Zn3CdS4 (space group Pm) by SevenNet-l3i5 (machine-learned potential) => excess enthalpy over a mechanical mixture of R3m CdS and R3m ZnS 15.11 meV atom⁻¹